[LDA] InB5P3As3 (space group Cm, monoclinic), In_As^{0} (next to 2 B), 36-atom cell, from the pure elements (remark: doubtful: it includes the strain energy of another functional's geometry): formation enthalpy = 0.73 eV
[r²SCAN] HfZrTaS6 (space group P312, trigonal), O_i^{0}, 27-atom cell, from the pure elements (remark: doubtful: it includes the strain energy of another functional's geometry): formation enthalpy = -1.49 eV
[r²SCAN] MgPt5Ga (space group P4/mmm, tetragonal), B_i^{0}, 28-atom cell, from the pure elements: formation enthalpy = -0.65 eV
[MACE-MPA-0 (machine-learned potential)] Ac4CoCl5 (space group C2/m, monoclinic), Ac_i^{0}, 30-atom cell, from the pure elements: formation enthalpy = 1.44 eV